Computed values

Q: What does SevenNet-0 (machine-learned potential) give for BaPbRu2O6 (Imm2)?
A: The mean atomic volume is 13.1 Å³/atom.

Task: estimate the GFN1-xTB (tight binding) result for Ti₂CN (P4/mmm).
Answer: mean atomic volume 9.5 Å³/atom